Calculated properties

r²SCAN+rVV10 run on melt-quenched amorphous 78ZrO2–22Ta2O5 (mol%) (remark: a learned potential made the glass) finished: harmonic lattice specific heat CV at 500 K = 0.445 J/g·K, harmonic lattice specific heat CV at 600 K = 0.461 J/g·K
r²SCAN with HSE06's shift run on amorphous Ge31Ga24Sb10Te35 (remark: a learned potential made the glass; this method failed a lab check: Tauc gap, between like materials) finished: computed Tauc gap energy ET = 0.514 eV
r²SCAN+rVV10 run on amorphous C61Si39 at 2.719 g/cm³ (remark: a learned potential made the glass; this method failed its lab check; its conductivities tend to be low) finished: κAF at 300 K = 1.27 W/m-K, thermal diffusivity coefficient at 300 K = 0.613 mm²/s
r²SCAN+rVV10 run on melt-quenched amorphous 62.6ZrO2–25.7TiO2–11.7Al2O3 (mol%) (remark: a learned potential made the glass) finished: harmonic lattice specific heat CV at 100 K = 0.192 J/g·K, harmonic lattice specific heat CV at 150 K = 0.312 J/g·K, harmonic lattice specific heat CV at 200 K = 0.409 J/g·K, harmonic lattice specific heat CV at 250 K = 0.482 J/g·K, harmonic lattice specific heat CV at 300 K = 0.537 J/g·K, harmonic lattice specific heat CV at 400 K = 0.607 J/g·K
r²SCAN+rVV10 run on amorphous As19Si18Sb5Se58 (remark: a learned potential made the glass) finished: harmonic lattice specific heat CV at 100 K = 0.219 J/g·K, harmonic lattice specific heat CV at 150 K = 0.267 J/g·K, harmonic lattice specific heat CV at 200 K = 0.294 J/g·K, harmonic lattice specific heat CV at 250 K = 0.311 J/g·K, harmonic lattice specific heat CV at 300 K = 0.321 J/g·K, harmonic lattice specific heat CV at 400 K = 0.333 J/g·K
r²SCAN with HSE06's shift run on melt-quenched amorphous As15Ge14Se66Te5 (remark: a learned potential made the glass) finished: n at 1550 nm = 2.636
r²SCAN+rVV10 run on melt-quenched amorphous 78HfO2–22Sc2O3 (mol%) (remark: a learned potential made the glass) finished: minimum thermal conductivity κ_min at 300 K from the Cahill model = 0.95 W/m-K, high-temperature minimum thermal conductivity (Cahill model) = 1.1 W/m-K, longitudinal sound velocity = 4.98 km s⁻¹, transverse sound velocity vt = 2.62 km s⁻¹
r²SCAN run on a-Co83Ta17 (remark: a learned potential made the glass) finished: density (d) = 11.013 g/cc, average coordination number Z = 12.53, mean bond distance = 2.573 Å, ΔEf = 0.064 eV/atom
HSE run on melt-quenched amorphous Ga40O60, lithium replacing gallium, site-to-site average (remark: this method missed its lab check; a learned potential made the glass) finished: unrelaxed charge transition level from E_VBM, -1 → -2 in the -1 geometry = 3.26 eV, unrelaxed charge transition level, energy below E_CBM, -1 → -2 in the -1 geometry = 0.49 eV
r²SCAN+rVV10 run on melt-quenched amorphous 63HfO2–19.9Al2O3–17.1Ta2O5 (mol%) (remark: a learned potential made the glass) finished: minimum thermal conductivity κ_min at 300 K from the Cahill model = 0.96 W/m-K, high-temperature minimum thermal conductivity (Cahill model) = 1.1 W/m-K, longitudinal sound velocity = 4.89 km s⁻¹, transverse sound velocity vt = 2.64 km s⁻¹
r²SCAN with HSE06's shift run on amorphous Sb46Ge20Se34 (remark: a learned potential made the glass; this method failed a lab check: Tauc gap, between like materials) finished: computed Tauc gap energy ET = 0.372 eV
r²SCAN+rVV10 run on melt-quenched amorphous 27.4Bi2O3–47.1PbO–25.5BaO (mol%) (remark: a learned potential made the glass) finished: harmonic lattice specific heat CV at 100 K = 0.137 J/g·K, harmonic lattice specific heat CV at 150 K = 0.173 J/g·K, harmonic lattice specific heat CV at 200 K = 0.197 J/g·K, harmonic lattice specific heat CV at 250 K = 0.214 J/g·K, harmonic lattice specific heat CV at 300 K = 0.225 J/g·K, harmonic lattice specific heat CV at 400 K = 0.238 J/g·K